r2SCAN+rVV10 run on K4PdAs2S8 (P-1) finished: mean K Bader volume = 21.5 Å^3, mean Pd Bader volume = 19.4 Å^3, mean As Bader volume = 14.7 Å^3, mean S Bader volume = 32.4 Å^3
r2SCAN+U run on triclinic Cr3Mn3Te2O16 (P1, No. 1) finished: mean Mn Bader volume = 7.2 Å^3, mean Cr Bader volume = 7.8 Å^3, mean Te Bader volume = 8.8 Å^3, mean O Bader volume = 12.9 Å^3